DFT results

Rb2TeBrCl5 (Cm, #8)
functional: DD-RSH-CAM+SOC
calculated electronic band gap: 4.16 eV

Ni3Cu2Ge (Cmmm, #65)
functional: vdW-DF3-opt2
density of states within about 0.2 eV of the Fermi energy: 0.409 states/eV per atom

ordered Al0.5Ga0.5 (R-3m, #166)
functional: DFT-PBEsol
density ρ: 4.798 g/cc
mean nearest-neighbour distance: 2.811 Å
a-axis length: 2.935 Å
cell parameter along the c axis: 13.46 Å
average distance from the Al site to its 12 nearest neighbors: 2.873 Å

Mg4RhCd (P4/mmm)
functional: r²SCAN+SOC
remark: doubtful: it includes the strain energy of another functional's geometry
heat of formation: -0.25 eV/atom

LiSr2LaSe4 (P2/m, #10)
functional: DFT-HSE06
electron effective mass m*: 0.43 m₀

La3NiAl5 (P-62m, #189)
functional: SevenNet-0 (machine-learned potential)
heat of formation: -0.48 eV/atom

CdGa2O4 (Imma, #74)
functional: r²SCAN+D4
mean atomic volume: 11.3 Å^3/atom

HfZr2MoN4 (P-6m2, #187)
functional: r²SCAN+SOC
heat of formation: -1.41 eV/atom

Sr3OTe2 (P-3m1)
functional: DFT-r2SCAN
mean atomic volume: 29.8 Å^3/atom

CrIr2 (C2/m, #12)
functional: DFT-PBEsol
heat of formation: -0.14 eV/atom

YCuSnS3 (Ama2, #40)
functional: BEEF-vdW
mean atomic volume: 22.5 Å^3/atom

YScAl2N4 (C2/m, #12), +2.4% biaxial strain in the (010) plane
functional: DFT-r2SCAN
lowest zone-centre optic mode frequency (negative when imaginary): 159.9 cm⁻¹
ε_∞ (isotropic average): 7.190
static refractive index n(0) averaged over directions: 2.681